Computed values

r2SCAN ΔSCF on r2SCAN+rVV10 geometries run on uncovered (111) face of copper, surface Cu atom (bonded to 9 Cu, and to Ge of the adsorbate; level with the adsorbate-free surface's top heavy atom) beside reacted Ge(OMe)4 (split into C3H9GeO3 (on Cu) and CH3O (on Cu)), coverage 1.14 per nm² (remark: its lab check passed, but had no case like this; other products may be lower) finished: Cu 2p3/2 binding energy (referenced to the Fermi level, calibrated to one measured line) = 933.10 eV, ΔEB(Cu 2p3/2) relative to the substrate line = 0.30 eV, initial-state contribution to the Cu 2p3/2 core-level shift relative to the substrate peak = 0.34 eV, Cu 2p3/2 core-level shift from the substrate line (final-state part only) = -0.04 eV